r²SCANh run on CaSnSiO5 (No. 15) finished: electronic permittivity = 3.10
r2SCAN run on K3Mo10O30 (C2/m) finished: longitudinal speed of sound = 4.82 km/s, transverse speed of sound = 2.88 km/s, Debye temperature = 353 K [measured: K0.30MoO3 (alloy, C2/m): Debye temperature 320 K (calorimetric, low-temperature specific heat)]